When B at the O position in rhombohedral AlLaO3 is calculated with r2SCAN with HSE06 band edges (remark: a further charge may be stable), the highest stable charge is 5 e and the lowest stable charge is -3 e. When a surface Hf atom (bonded to 6 O, and to F of the adsorbate; 1.1 Å below the adsorbate-free surface's top heavy atom) beside reacted hexafluorobutadiene (turned into C4HF6 (with H from the slab, on Hf and O)) on OH-terminated m-HfO2(001) (7.6 bridging OH nm⁻²) (θ = 0.95 nm⁻²) is calculated with HSE06 ΔSCF on r2SCAN+rVV10 geometries (remark: its lab check passed, but had no case like this; other products may be lower; less sure for a transition metal in a compound), the core-level Hf 4f7/2 binding-energy shift (relative to the substrate's own line) is -0.17 eV. We ran DFT-PBEsol on polar orthorhombic (Pca21) HfO2 with Y on 12.5% of the cation sites and compensating vacancies on 3.12% of the O sites (Hf28Y4O62 SQS (one configuration), (001) film strained biaxially by +2%, collective polarization reversal, anions crossing the cation planes, Pbcm-mediated) (remark: the same calculation in r2SCAN+rVV10 missed its lab check; real films switch at far lower fields) and found that its intrinsic coercive field from the path's steepest slope (forward) is 17.0 MV/cm and its intrinsic coercive field from the path's steepest slope (backward) is 26.8 MV/cm. When an O atom (neighbours Ga at 1.84 Å (which has 4 O), Zn at 1.94 Å (4 O), In at 2.05 Å (3 O); 3.66 Å from the defect) at an O vacancy holding one H (charge 0; as H on metal; the missing O was bonded to 2 In and 2 Zn; nearest metals Zn at 1.8 Å, Zn at 2.0 Å, Ga at 3.3 Å, In at 3.3 Å and In at 3.4 Å) in InGaZnO4 (amorphous, low density, 5.24 g/cm³) is calculated with HSE06 on r2SCAN geometries (remark: a learned potential made the glass; it may ionize in a larger cell; this form is never the stable one in HSE06), the net s spin on the atom (in its PAW sphere) is 0.010 electrons and the net p spin on the atom (in its PAW sphere) is 0.084 electrons.